DFT results

- 4H-silicon carbide (P6₃mc, #186), vanadium substituting for Si next to F substituting for C, 4H polytype, charge -1, spin 3/2, on the hexagonal site of Si and the quasi-cubic site of C, about Cs symmetry, nucleus: Si with 3 C at 1.86 to 1.93 Å, 2.77 Å from the atom with the most spin, mean of 2 alike: PBEsol on HSE06 geometries Voronoi spin population of the atom 0.130 electrons
- aluminum nitride, Ca–B complex (Ca_Al–B_Al), charge +1, C1 symmetry, local vibrational mode: the highest of 2, mainly a stretch of N-B: PBEsol at r²SCAN's lattice harmonic frequency ω 1109 1/cm